formula; symmetry; theory; density [g/cm³]; mean distance to the nearest neighbour [Å]; lattice constant a [Å]; lattice constant c [Å]; mean distance from Ni to its 6 nearest neighbours [Å]; mean distance from Pd to its 6 nearest neighbours [Å]
Mg2NiPdO6; R3; DFT (r2SCAN); 5.204; 1.916; 5.018; 13.59; 1.885; 1.998